First-principles data

We ran r2SCAN on a Ga atom (neighbours O at 1.80, 1.83 and 1.90 Å; H at 1.58 Å; nearest metal In at 2.95 Å; 1.58 Å from the defect) at an O vacancy holding one H (charge +1; as H on metal; the missing O was bonded to 2 In and 1 Ga; nearest metals Ga at 1.9 Å, In at 2.1 Å, In at 2.5 Å, Ga at 3.5 Å and In at 3.5 Å) in amorphous InGaZnO4 (cooled at 270 K/ps) (remark: not checked against measurements; a learned potential made the glass; without the cell's charged background, about 0.2 eV higher per unit of positive charge; with the core hole its sign may differ) and found that its initial-state Ga 1s binding-energy shift (relative to its element's mean in the defect-free film) is 0.24 eV and its initial-state Ga 1s binding-energy shift (relative to the same atom without the defect) is 0.37 eV.